Computed values

At the MACE-MPA-0 (machine-learned potential) level, Ba2 O6 Sn1 Ti1 (No. 225) (uniaxial [001] strain of -2%) shows a strain energy of 3.892 meV per atom and a σ (uniaxial, tension positive) of -4.659 GPa. At the GGA-PBEsol level, Ag1 Co3 (No. 47) (biaxial ε_∥ = -3%, (001) plane) (remark: doubtful) shows a strain energy of 17.42 meV per atom. According to GGA-PBE, ordered CuInSe1.5S0.5 (No. 5) (ε = +1.6% along [010], all other strain components zero) has a strain energy of 0.770 meV per atom. According to PET-OMat-S (machine-learned potential), Ba2ZrTiS6 (P-3m1) (-3.6% biaxial strain in the (11-20) plane) has a strain energy of 16.67 meV per atom and an average in-plane stress (tensile positive) of -3.159 GPa.